DFT-r2SCAN predicts that AlBi3Ag3S8 [R-3m, rhombohedral] has a S 3p orbital occupancy per atom of 4.7 and an occupied S 3p band center relative to the Fermi level of -2.97 eV.
r²SCAN+rVV10 predicts that Ba3La3MgSe8 [R-3m] has an optical dielectric constant (real part, 633 nm) of 4.9 and an imaginary part of the dielectric function at 633 nm of 0.92.
DFT-r2SCAN gives Y4FeGa6Ge6 [Im-3m] an Y 4d orbital occupancy per atom of 2.3, an occupied Y 4d band center relative to the Fermi level of -3.22 eV, a Fe 3d orbital occupancy per atom of 6.8, an occupied Fe 3d band center relative to the Fermi level of -2.59 eV, a Ga 4s orbital occupancy per atom of 1.1 and an occupied Ga 4s band center relative to the Fermi level of -6.21 eV.
DFT-r2SCAN predicts that SnNa4O3 [Cc, monoclinic] has an elastic stiffness constant C44 of 25.3 GPa, an elastic stiffness constant C55 of 25.8 GPa, an elastic stiffness constant C66 of 27.2 GPa, an elastic stiffness constant C15 of 4.2 GPa, an elastic stiffness constant C25 of -0.5 GPa and an elastic stiffness constant C35 of 8.3 GPa.
DFT-r2SCAN gives Al7Rh5Sc6 [P63/mcm, hexagonal] an avg. Bader charge (Sc) of 1.52 e, an avg. Bader charge (Rh) of -3.29 e and an avg. Bader charge (Al) of 1.04 e.
DFT-r2SCAN predicts that Nb4SnC2Se [P-6m2] has a small-sphere absorption in water over the 400–700 nm range of 18 μm²/μm³ and a small-sphere absorption in water over the 700–1350 nm range of 4.3 μm²/μm³.
DFT-r2SCAN predicts that AlPd5Sc4 [P4/mmm, tetragonal] has an avg. Bader charge (Sc) of 1.60 e, an avg. Bader charge (Pd) of -1.58 e and an avg. Bader charge (Al) of 1.50 e.
DFT-r2SCAN predicts that CuY8Se4S3 [R-3m, rhombohedral] has an elastic stiffness constant C11 of 136 GPa, an elastic stiffness constant C12 of 45.8 GPa, an elastic stiffness constant C13 of 59.4 GPa, an elastic stiffness constant C33 of 123 GPa, an elastic stiffness constant C44 of 61.3 GPa and an elastic stiffness constant C14 of -24.1 GPa.
DFT-r2SCAN predicts that Rh5FeCr6 [Immm, orthorhombic] has an avg. Bader charge (Cr) of 0.71 e, an avg. Bader charge (Fe) of 0.17 e and an avg. Bader charge (Rh) of -0.89 e.
r²SCAN+rVV10 predicts that SbS24I3 [R3m, rhombohedral] has a B0 of 11 GPa.
r²SCAN+U+rVV10 gives KCoVCl6 [C2] an n-type DOS effective mass of 7.3 m_e, a 300 K effective density of conduction-band states NC of 4.9e+20 cm^-3, an energy of the next same-spin conduction band above the lowest conduction band of 1.25 eV, an energy separation to the opposite-spin conduction band minimum of 1.22 eV, a mh of 6.6 m_e and a mh* (DOS) of 3.4 m_e.
r²SCAN+rVV10 gives Nb(O2)F5 [Imm2] a Nb 4d orbital occupancy per atom of 2.2, a niobium 4d band centre (filled states only, valence band top at zero) of -5.96 eV, an O 2p orbital occupancy per atom of 3.7, an oxygen 2p band centre (filled states only, valence band top at zero) of -4.47 eV, a F 2p orbital occupancy per atom of 5.4 and a fluorine 2p band centre (filled states only, valence band top at zero) of -4.55 eV.
DFT-r2SCAN predicts that Cd3Au2Y3 [P-62m, hexagonal] has an Y-4d N(EF) per eV per Y atom of 1.13, an Au-5d N(EF) per eV per Au atom of 0.065 and a Cd-4d N(EF) per eV per Cd atom of 0.010.
DFT-r2SCAN predicts that Ca2Pd12Si7 [P-3] has a Ca-3d N(EF) per eV per Ca atom of 0.43, a Pd-4d N(EF) per eV per Pd atom of 0.20 and a Si-3p N(EF) per eV per Si atom of 0.37.
DFT-r2SCAN gives HfZrInC [R3m] a Hf–C nearest-neighbor distance of 2.25 Å, a Zr–C nearest-neighbor distance of 2.32 Å and a Hf–In nearest-neighbor distance of 3.16 Å.
r²SCAN+U predicts that brownmillerite-type Fe2Ca2O5 has an electron band mass of 14.00 m_e.
DFT-r2SCAN gives AgCu2 [I4/mmm, tetragonal] a L* value of 89, a color coordinate a* of 2, a CIE 1976 b* coordinate of 8 and a chroma in the CIE L*a*b* colour space of 8.
DFT-r2SCAN predicts that SnPd4SrP2 [P4/mmm, tetragonal] has a B0 of 117 GPa.
DFT-r2SCAN gives ZrMn6Ge5Sb [P-6m2] a Ge 4p orbital occupancy per atom of 3.0, an occupied Ge 4p band center relative to the Fermi level of -3.81 eV, a Sb 5s orbital occupancy per atom of 1.6, an occupied Sb 5s band center relative to the Fermi level of -10.49 eV, a Sb 5p orbital occupancy per atom of 3.3 and an occupied Sb 5p band center relative to the Fermi level of -4.67 eV.
DFT-r2SCAN predicts that CrPtCuO6 [P-31c, trigonal] has a m(Cu) of 0.87 μ_B, a m(Pt) of 0.25 μ_B, a m(Cr) of -1.46 μ_B and a m(O) of 0.25 μ_B.
r²SCAN+rVV10 gives KTlCaCl6 [P-31c] a me* (∥ ab) of 1.7 m_e and an effective mass of electrons along the crystallographic c axis of 3.1 m_e.
r²SCAN+rVV10 gives Al2GeTe4 [I-4, tetragonal] an energy spacing of the two uppermost valence bands of 1.40 eV.
DFT-r2SCAN gives Sn8AuLa2 [P4/mmm, tetragonal] a formation energy per atom of -0.34 eV per atom.
DFT-r2SCAN predicts that Y5Ca3S8 [R-3m, rhombohedral] has a DOS at EF of 0.34 per eV per atom.
r²SCAN+rVV10 shifted to the HSE06 gap predicts that C13H13BrN2O2 [P21, monoclinic] has a refractive index n (λ → ∞) of 1.71, an electronic contribution to the dielectric constant of 2.93, a RI at 589 nm of 1.74, a long-wavelength refractive-index anisotropy of 0.199, a Δn(589 nm) of 0.219 and an Abbe number of 35.
DFT-r2SCAN predicts that La6C3F2 [C2/m, monoclinic] has an elastic stiffness constant C11 of 129 GPa, an elastic stiffness constant C12 of 42.8 GPa, an elastic stiffness constant C13 of 42.2 GPa, an elastic stiffness constant C22 of 128 GPa, an elastic stiffness constant C23 of 42.1 GPa and an elastic stiffness constant C33 of 85.2 GPa.
DFT-HSE06 gives C16H14Br2CuN2O4 [C2/c, monoclinic] a calculated bandgap energy of 2.59 eV.
DFT-r2SCAN predicts that Zn3Ag9Ba [C2/m, monoclinic] has an electric field gradient (EFG) Vzz at barium nuclei of 2.62 ×10²¹ V/m², a η of the EFG at Ba of 0.74, a Ba quadrupolar coupling constant CQ (absolute value) of 15.0 MHz and a highest pure quadrupole resonance frequency of barium of 8.13 MHz.
DFT-r2SCAN gives Zn3Mo3N [Fd-3m, cubic] an interband imaginary permittivity ε″ at 3 eV of 21 and an interband imaginary permittivity ε″ at 5 eV of 9.5.
DFT-r2SCAN predicts that wurtzite-stannite CdCu2SiS4 has a G of 30.7 GPa, a Young's modulus of elasticity of 81.7 GPa, a ν of 0.33, a calculated density of 4.30 g cm⁻³, a bulk modulus −V(∂P/∂V) of 80.0 GPa and a universal elastic anisotropy (AU) of 0.24. Experimentally, it has a density of 4.27 g/cm³ (orthorhombic, X-ray density).
r²SCAN+U predicts that huntite-type NdFe3B4O12 has an electric field gradient (EFG) Vzz at iron nuclei of -1.48 ×10²¹ V/m² and a η of the EFG at Fe of 0.28.
DFT-r2SCAN predicts that BaS2C2N2 [C2/c, monoclinic] has a S 3p orbital occupancy per atom of 4.4 and a sulfur 3p band centre (filled states only, valence band top at zero) of -1.78 eV.